According to LAK on r2SCAN geometries, an In atom (bonded to 4 O; 2.84 Å from the defect) at an O vacancy holding two H (charge +2; as one H on metal and a hydroxyl; the missing O was bonded to 2 Ga and 1 Zn; nearest metals Ga at 1.8 Å, Zn at 1.9 Å, Ga at 2.4 Å, In at 2.8 Å and Zn at 3.6 Å) in amorphous InGaZnO4 quenched at 270 K/ps (remark: such values missed their lab check, which had only other elements; a learned potential made the glass; includes a lasting rearrangement of the glass) has a quadrupole coupling C_Q of ¹¹⁵In of 196 MHz.